Simulation summary

* reaction Ru(hfac)2(CO)2* → Ru(hfac)2(CO)* + CO* on Ru(0001) precovered with 13.2 Al per nm², 1.59 nm² cell, hfac: hexafluoroacetylacetonate: rev-vdW-DF2 (remark: this method missed its lab check on clean surfaces' barriers; the surface itself rearranges; the search may have missed a lower arrangement of the layer; it binds differently on the clean surface) energy of the transition state less that on the clean surface, both relative to the gas 0.59 eV
* the reaction Al(CH3CH(CH2)CH3)3* → Al(CH3CH(CH2)CH3)2* + CH3CH(CH2)CH3* on Al-terminated RuAl(100) precovered with 13.6 O per nm², 1.61 nm² cell: r2SCAN+rVV10//rev-vdW-DF2 (remark: the same calculation in rev-vdW-DF2 missed its lab check on clean surfaces' barriers; the layer has a lower arrangement that the search missed; the saddle has no imaginary mode on a rigid slab; the surface itself rearranges; the layer rearranges into a lower form than its reference; the search may have missed a lower arrangement of the layer; may include a further rebuilding of the surface; the clean surface was searched harder than the layer; it binds differently on the clean surface) energy of the transition state less that on the clean surface, both relative to the gas -2.00 eV
* Si2Cl6(ads) → SiCl2SiCl3(ads) + Cl(ads) on Si-terminated CoSi2(111), iPr-dad-precovered at 0.7 nm⁻², 1.49 nm² cell, iPr-dad: 1,4-diisopropyl-1,4-diazabutadiene: r2SCAN+rVV10//rev-vdW-DF2 (remark: the same calculation in rev-vdW-DF2 missed its lab check on clean surfaces' barriers; the clean surface's cell may differ in width) energy of the transition state less that on the clean surface, both relative to the gas 0.00 eV
* SiH4(ads) → SiH3(ads) + H(ads) on acetylacetonate-covered Mo(321) (1.8 ligands/nm²), 1.67 nm² cell, acac: acetylacetonate: rev-vdW-DF2 (remark: this method missed its lab check on clean surfaces' barriers; the layer has a lower arrangement that the search missed; the clean surface's value is doubtful; the clean surface's cell may differ in width) energy of the transition state less that on the clean surface, both relative to the gas 0.52 eV
* dissociation of adsorbed Ir(CH2CHCH2)(CO)3 into adsorbed Ir(CH2CHCH)(CO)3 and H on CH2CHCH2-precovered Ir(211) (2.2 CH2CHCH2 per nm²), 1.82 nm² cell: rev-vdW-DF2 (remark: this method missed its lab check on clean surfaces' barriers; it binds differently on the clean surface) energy of the transition state less that on the clean surface, both relative to the gas 0.24 eV
* scission of SiH3N(CH3)2* into N(CH3)2* and SiH3* on Si-terminated MoSi2 (112) in its tetragonal form, precovered with 8.1 CO per nm², 1.24 nm² cell: optB88-vdW//rev-vdW-DF2 (remark: the same calculation in rev-vdW-DF2 missed its lab check on clean surfaces' barriers; the layer has a lower arrangement that the search missed; the surface itself rearranges; counts from the reactant's rearranged layer; the top may be too high, as its layer is in a higher form than the reactant's; may include a further rebuilding of the surface; it binds differently on the clean surface) energy of the transition state less that on the clean surface, both relative to the gas 3.03 eV
* reaction Rh(EtCp)(chd)* → Rh(cyclo[C(CHCH3)CHCHCHCH])(chd)* + H* on Rh(211) precovered with 1.1 (EtCp) per nm², 1.78 nm² cell, chd: 1,3-cyclohexadiene: r2SCAN+rVV10//rev-vdW-DF2 (remark: the same calculation in rev-vdW-DF2 missed its lab check on clean surfaces' barriers; DFT didn't follow the whole path; the slab's lower magnetic state isn't used; it binds differently on the clean surface) energy of the transition state less that on the clean surface, both relative to the gas 0.35 eV
* reaction Sc(acac)3* → Sc(CH3C(O)CHC(CH2)O)(acac)2* + H* on Al/Sc-terminated Al3Sc(111) precovered with 6.9 H per nm², 2.03 nm² cell, acac: acetylacetonate: RPBE//rev-vdW-DF2 (remark: the search may have missed a lower arrangement of the layer) energy of the transition state less that on the clean surface, both relative to the gas 1.13 eV
* reaction Ni(CH2CHCH2)(Cp)* → Ni(cyclo[CCHCHCHCH])(CH2CHCH2)* + H* on Ni-terminated δ-Ni2Si(100) (axes b < a < c) precovered with 2.9 N(CH3)2 per nm², 1.05 nm² cell: RPBE//rev-vdW-DF2 (remark: the layer rearranges into a higher form than its reference, and a lower one may exist; it binds differently on the clean surface) energy of the transition state less that on the clean surface, both relative to the gas 1.68 eV
* the reaction SiH3CH3* → CH3* + SiH3* on Ni/Si-terminated NiSi(111) precovered with 1.3 iPr-amd per nm², 1.54 nm² cell, iPr-amd: N,N'-diisopropylacetamidinate: r2SCAN+rVV10//rev-vdW-DF2 (remark: the same calculation in rev-vdW-DF2 missed its lab check on clean surfaces' barriers; the clean surface was searched harder than the layer; only an estimate, as no saddle converged; the clean surface's cell may differ in width; it binds differently on the clean surface) energy of the transition state less that on the clean surface, both relative to the gas -0.22 eV
* SiH3CH3(ads) → SiH2CH3(ads) + H(ads) on Mo3Si(110) (Si termination, I precoverage 5.9 nm⁻²), 1.35 nm² cell: RPBE//rev-vdW-DF2 (remark: the layer rearranges into a higher form than its reference, and a lower one may exist; getting through the layer probably has a higher barrier; it binds differently on the clean surface) energy of the transition state less that on the clean surface, both relative to the gas 1.71 eV
* reaction SiHCl3* → SiCl3* + H* on Si-terminated MnP-type RhSi(011) (axes b < a < c) precovered with 12.6 Si per nm², 1.58 nm² cell: r2SCAN+rVV10//rev-vdW-DF2 (remark: the same calculation in rev-vdW-DF2 missed its lab check on clean surfaces' barriers; the search may have missed a lower arrangement of the layer; it binds differently on the clean surface) energy of the transition state less that on the clean surface, both relative to the gas 0.41 eV